{"compound": "ScTe", "space_group": "Fm-3m", "method": "r²SCAN, from the Fermi surface", "⟨ħω_p⟩ [eV]": 5.11}
{"compound": "tetragonal NbWNi6", "space_group": "P4/mmm", "method": "r²SCAN, from the Fermi surface", "⟨ħω_p⟩ [eV]": 4.13}
{"compound": "Y4PtZn", "space_group": "F-43m", "method": "r²SCAN, from the Fermi surface", "⟨ħω_p⟩ [eV]": 1.51}
{"compound": "LiSnAs", "space_group": "R-3m", "method": "r²SCAN+rVV10, from the Fermi surface", "⟨ħω_p⟩ [eV]": 0.49}
{"compound": "siegenite (Ni2CoS4)", "method": "r²SCAN, from the Fermi surface", "⟨ħω_p⟩ [eV]": 2.69}
{"compound": "tetragonal Hf3Te2", "space_group": "I4/mmm", "method": "r²SCAN+rVV10, from the Fermi surface", "⟨ħω_p⟩ [eV]": 3.09}
{"compound": "rhombohedral Zr2Al4C5", "space_group": "R-3m", "method": "r²SCAN, from the Fermi surface", "⟨ħω_p⟩ [eV]": 2.32}
{"compound": "orthorhombic Nb2Ga3", "space_group": "Fdd2", "method": "r²SCAN, from the Fermi surface", "⟨ħω_p⟩ [eV]": 3.54}